First-principles data

When Al2AsSb (space group R3m) (+2.25% shear strain between [1-100] and [0001]) is calculated with PET-OMAD-S (machine-learned potential) (remark: without LO-TO splitting), the highest zone-center phonon frequency is 350 cm-1.
We ran GGA-PBE on ordered Zr$_{0.5}$Ti$_{0.5}$N (space group P4/mmm) (-1.5% uniaxial strain along [001]) (remark: without LO-TO splitting) and found that its highest zone-center phonon frequency is 588 cm-1.